Computed values

BiCo₃C₉O₉ (space group P6₃mc) | r2SCAN+rVV10 | bulk modulus K 9 GPa
B₂AsP (130) surface (space group Pmc2₁) | r2SCAN+rVV10 | E_surf 1.69 J/m²
MgAu₂HfO₄ (space group C2/c), N_O center | r2SCAN, against HSE06's band edges | acceptor transition level of the dopant relative to the valence-band maximum 0.33 eV | distance of the deepest charge transition level from the closer band edge 0.33 eV
NaSr6O6(O2) (space group Cm) | r²SCAN | average volume per atom 16.5 Å3/atom
Sr₃AgAsO₆ (space group R3̄c) | HSE06 | calculated minimum direct band gap 3.85 eV | density 5.88 g/cm3 | energy above the lowest-energy combination of other phases 82 meV per atom
La8Mg4Ga2Ge2O23 (space group P1) | r2SCAN+U | ΔEf -3.19 eV atom⁻¹
CoPt₄ (space group I4/mmm) | PBEsol | ΔEf -0.05 eV atom⁻¹
PmAlO3 (space group I4/mcm), interstitial H | r²SCAN (remark: 4f moments left out) | E_bind (single H interstitial) -3.52 eV | volume occupied by a single inserted H atom 5.1 Å^3 | change in total magnetization of the cell upon insertion of one H atom 1 μ_B
La₂Ru (space group I4/mmm) | r2SCAN+rVV10 | average volume per atom 29.1 Å3/atom
Mg₅FeSiO₈ (110) surface (space group Immm) | r²SCAN | E_surf 0.97 J/m²
Ta36InSi17C18 (space group R3m) | r²SCAN | bulk modulus K 232 GPa
ZrTi8Si15O48 (space group P1) | r2SCANh | magnetic moment 0.00 Bohr magnetons per atom
Sc₆Hf₄C₈Bi (space group P2₁/m) | r²SCAN | density 7.35 g/cm3 | energy above the lowest-energy combination of other phases 14 meV per atom | E_coh 6.78 eV atom⁻¹ | electronic density of states at the Fermi level N(EF) 0.27 per eV per atom
CoCu2Be8Al (space group R3m) | r²SCAN | density 4.47 g/cm3 | energy above the lowest-energy combination of other phases 33 meV per atom | E_coh 4.08 eV atom⁻¹ | electronic density of states at the Fermi level N(EF) 0.19 per eV per atom
NaCuI₂ (space group P3m1) | DD-r2SCANH with spin-orbit coupling | calculated band-gap energy 3.55 eV
Ba₁₁Au₁₂As₁₂ (space group P6₃/mcm), spin-paired calculation | r²SCAN | ΔEf -1.00 eV atom⁻¹